Simulation summary

* tetragonal ZrO2:Ca,Mo (P42/nmc, 6.25% Ca and 6.25% Mo relative to all cations), relaxed lattice parameters and positions (zero stress), one Zr28Ca2Mo2O64 SQS, no configurational averaging: HSE06 on r2SCAN+rVV10 geometries (remark: the same calculation in r2SCAN+rVV10 missed its lab check) energy relative to the polar Pca21 phase -23.3 meV per formula unit
* Mg at the coincidence interface of Cu(111) with Al-terminated wurtzite AlN(0001), most stable site, one solute atom per 0.72 nm², matched at 13:9 surface cells, rotated by 13.9°, AlN strained by -2.2% and -2.2%: r²SCAN (remark: an idealized interface, with no sites tried inside the AlN) shortest Mg-Cu distance from the solute 2.58 Å, Bader charge of the Mg solute 1.59 e, Hirshfeld magnetic moment of the Mg solute 0.00 μB, Voronoi volume of the Mg solute 12.5 Å³
* a single Ti adatom on Pt(100): transition-state theory on r2SCAN+rVV10 (remark: this method missed its lab check on barriers; the adatom is metastable, as it's lower once it enters or rearranges the surface; the prefactor is assumed, and may be tenfold off) rate per path of exchange with a surface atom (25 °C) 2600 s⁻¹, rate per path of exchange with a surface atom (100 °C) 180000 s⁻¹, rate per path of exchange with a surface atom (250 °C) 2.3e+07 s⁻¹, rate per path of exchange with a surface atom (400 °C) 3.3e+08 s⁻¹
* wurtzite AlN, aluminum-site gallium paired with nitrogen-site sulfur (Ga_Al–S_N), charge 0, spin 1/2, about Cs symmetry, nucleus: S with 3 Al at 2.21 to 2.25 Å and 1 Ga at 2.36 Å, part of the defect, 2.36 Å from the atom with the most spin: PBEsol on HSE06 geometries (remark: the isotropic part lacks core polarization) isotropic ³³S hyperfine coupling a -2.18 MHz, axial ³³S hyperfine coupling b (A∥ = a + 2b) -0.09 MHz
* near-interfacial As DB backed by one Al and two Ga in the Al2O3/GaAs(001) heterostructure (As-terminated substrate), 1.0 Å into the GaAs from interface 2, the lower As-terminated (001) face of GaAs against Al2O3, total charge -1, reaction: As-H + H in a bond of the channel → bare As + H2: HSE06 + transition-state theory with a kT/h prefactor (remark: one path at one site in one model; a route with other bond changes is lower; the bonds that change differ from those named; not checked against measurements) log10 of the zero-point-corrected forward rate per second (at 125 °C) 0.6, log10 of the zero-point-corrected forward rate per second (at 400 °C) 5.9, log10 of the zero-point-corrected reverse rate per second (at 125 °C) 0.1, log10 of the zero-point-corrected reverse rate per second (at 400 °C) 5.6
* SiH3CH3* → SiH2CH3* + H* on Ni/Si-terminated NiSi(111) with 1.9 EtCp/nm² preadsorbed, surface cell area 1.54 nm²: r2SCAN+rVV10//rev-vdW-DF2 (remark: the same calculation in rev-vdW-DF2 missed its lab check on clean surfaces' barriers; no saddle was found on the path) energy of the proposed path's top above the adsorbed reactant 0.01 eV, energy of the proposed path's top above the separately adsorbed products 1.32 eV
* CuLaP2S6 monolayer, CuInP2S6 structure type, dipole-down state, relaxation started from a polar geometry: HSE06 on r2SCAN+rVV10 geometries (remark: not checked against measurements; another form is lower than the polar one) out-of-plane 2D polarization (positive upward) -0.410 pC/m, electrostatic potential step (vacuum above minus below) -0.046 V
* 2H-WS2 (space group P63/mmc), C on S's site next to C on S's site, 2H polytype, at the measured lattice, charge 0, D3h symmetry, local vibrational mode: the 3rd highest of 5, shared by the defect's C and C, 2-fold degenerate: HSE harmonic wavenumber 685 cm-1
* ZrC (space group Fm-3m), B trapped at a vacancy of Zr: r2SCAN+rVV10 on rescaled r2SCAN geometries (remark: not checked against measurements; the lone vacancy reconstructs, with host C displaced off the lattice sites) log10 of the vacancies per host atom needed to trap half of the B (100 °C) -57.6, log10 of the vacancies per host atom needed to trap half of the B (400 °C) -32.1, log10 of the vacancies per host atom needed to trap half of the B (800 °C) -20.3
* amorphous In-Ga-Zn-O (In:Ga:Zn = 5:1:6), Zn atom (bonded to 4 O; 2.44 Å from the defect) at interstitial H (charge +1; as a hydroxyl; nearest metals Zn at 2.4 Å, Ga at 2.5 Å, In at 2.7 Å, In at 2.7 Å and In at 3.0 Å): HSE06 on r2SCAN geometries (remark: such values missed their lab check; a learned potential made the glass; includes a lasting rearrangement of the glass) quadrupole coupling C_Q of ⁶⁷Zn 14.8 MHz
* (2×1)-reconstructed Si(100) surface with one H per dimer atom, of which 3.4 per nm² are then replaced with I, recoil ejection of I from the surface, outermost I coordinated to 1 Si of the surface, kicked straight out along the normal, lateral cell area 1.18 nm², 0 K: HSE06 on r2SCAN geometries (remark: the same calculation in r2SCAN missed its lab check on differences between elements' cohesive energies) frozen-atom removal energy (to take neutral I far away with every atom frozen) 3.05 eV
* hydroxylated tetragonal SrTiO3(001) (SrO termination, reconstructed) with Sr-Sr bridging OH and lattice OH, after adsorbing 0.8 HCl per nm², 1.21 nm² surface cell: rev-vdW-DF2//r2SCAN+rVV10 (remark: a rebuilt layer, which a real surface needn't reach) shift of the vacuum level from the unmodified surface (against the potential deep in the slab) 0.50 eV